Computed values

At the DFT-PBEsol level, an NbOI2-type monolayer of NbOCl2 (at +1% biaxial strain, relaxed from a polar start) (remark: not checked against measurements) shows a 2D stress along the metal-oxygen chain axis (positive if tensile) of 1.08 N/m and a 2D stress along the halogen-bridged axis (positive if tensile) of 0.72 N/m. At the DFT (LDA) level, single-layer NbOBr₂ with the NbOI₂-type structure (under +1% biaxial strain, relaxed from a polar initial structure) (remark: not checked against measurements) shows a 2D stress along the metal-oxygen chain axis (positive if tensile) of 1.26 N/m and a 2D stress along the halogen-bridged axis (positive if tensile) of 0.72 N/m.